First-principles data

## Co2Mg11 [I-43m, no. 217]
SevenNet-l3i5 (machine-learned potential) results
isotropic aggregate VP: 5.162 km/s
shear sound speed (polycrystalline): 2.512 km/s
Debye temperature (elastic): 312.1 K

## rock-salt SnTe [Fm-3m]
PET-MAD-S 1.6 (machine-learned potential) results
isotropic aggregate VP: 3.210 km/s
shear sound speed (polycrystalline): 1.788 km/s
Debye temperature (elastic): 185.7 K
measured: longitudinal speed of sound 3.23 km/s (298 K), transverse speed of sound 1838 m/s, Debye temperature 140 K (cubic)

## AgSe3 [Im-3m, no. 229]
DFT (PBE) results
isotropic aggregate VP: 4.054 km/s
shear sound speed (polycrystalline): 2.104 km/s
Debye temperature (elastic): 251.6 K

## TiN
CHGNet 0.3.0 (machine-learned potential) results
isotropic aggregate VP: 8.080 km/s
shear sound speed (polycrystalline): 3.707 km/s
Debye temperature (elastic): 585.6 K
measured: longitudinal speed of sound 9.4 km/s (Brillouin scattering), transverse speed of sound 5.72 km/s (Brillouin scattering), Debye temperature 636 K (rock-salt (B1))